Simulation summary

the (11-20) TiAuAl surface [P6$_3$/mmc] (slab thickness = 6.6 Å) was studied in EAM (force field), where its surface energy equals 0.98 J/m2.
A slab cut parallel to the (100) plane of TaSiP (around 8 Å in thickness, indices relative to the ordered structure's axes, outermost Ta exchanged for Nb) was studied in r²SCAN, where its work function equals 4.60 eV.